Calculated properties

## otherwise H-terminated Si(001)-(2×1), reaction AsH2C(CH3)3(g) → AsHC(CH3)3* + H* (dissociative adsorption) at the two atoms of one dimer (bare Si and bare Si), 2.36 nm² cell
HSE06-D3(BJ)//r2SCAN+rVV10 with a ωB97M-V cluster correction results
remark: not checked against measurements
adsorption energy before reaction (negative if bound): -1.35 eV
reaction energy (from the separated reactants to the product): -2.84 eV